## TiV(PO4)2 in R3
r2SCAN+U results
ΔEf: -2.72 eV/atom